Si, complex of Sn at a substitutional site and N at a substitutional site, charge 0, spin 1/2, about C3v symmetry, nucleus: Si with 3 Si at 2.33 to 2.34 Å and 1 Sn at 2.54 Å, 2.54 Å from the atom with the most spin, mean of 3 alike by DD-PBE0 on HSE06 geometries (remark: the isotropic part lacks core polarization) → isotropic hyperfine constant a(²⁹Si) -2.02 MHz, anisotropic HF interaction constant b for ²⁹Si (defined by A∥ = a + 2b) -2.99 MHz
α-quartz SiO$_{2}$ (space group P3$_{2}$21, trigonal), complex of H in an interstitial position and Ge on the Si site, charge 0, spin 1/2, about C1 symmetry, nucleus: Si with 4 O at 1.60 to 1.61 Å, 3.21 Å from the atom with the most spin by DD-PBE0 on HSE06 geometries (remark: this charge is never the stable one; the isotropic part lacks core polarization) → isotropic hyperfine constant a(²⁹Si) -12.8 MHz, anisotropic HF interaction constant b for ²⁹Si (defined by A∥ = a + 2b) -1.59 MHz
beta-Si$_{3}$N$_{4}$, Cr on the Si site, charge +1, spin 1/2, about Cs symmetry, nucleus: Si with 4 N at 1.72 to 1.76 Å, 2.96 Å from the atom with the most spin, mean of 2 alike by HSE (remark: the isotropic part lacks core polarization) → isotropic hyperfine constant a(²⁹Si) -18.9 MHz, anisotropic HF interaction constant b for ²⁹Si (defined by A∥ = a + 2b) -1.80 MHz
4H-SiC (space group P6$_{3}$mc, hexagonal), complex of O on the C site and B on the C site, 4H polytype, charge 0, spin 1/2, on the hexagonal site of C and the quasi-cubic site of C, about Cs symmetry, nucleus: Si with 4 C at 1.86 to 1.89 Å, 2.9 Å from the atom with the most spin, mean of 2 alike by HSE (remark: the isotropic part lacks core polarization) → isotropic hyperfine constant a(²⁹Si) -41.2 MHz, anisotropic HF interaction constant b for ²⁹Si (defined by A∥ = a + 2b) -1.99 MHz